Simulation summary

crystal & symmetry & system & functional & remark & result \\
\hline
Ga5N4As & R3m & - & LDA & - & electronic density of states near the Fermi level (within about 0.2 eV) 0.136 states/eV per atom \\
CuZnTlSb2 & Pmmm & - & LDA & doubtful & density of states at the Fermi energy 0.495 states/eV per atom \\
Ba2SrV2O6 & I4/mmm & - & PBE+U & - & cell volume per atom 15.4 Å3/atom \\
CrW2CN2 & Amm2 & under uniaxial strain of +0.5% in the [100] direction & PBEsol & - & cell volume per atom 9.5 Å3/atom \\